First-principles data

hybrid DFT (HSE06) predicts that stannite-type Ag2S4SnZn (anion: S) has an energy change on hydrolysis to give H2S of 0.46 eV per H₂O.
DFT (r2SCAN) predicts that orthorhombic S2Sc3Se (Immm) (anion: S) has an energy change on hydrolysis to give H2S of -2.01 eV per H₂O.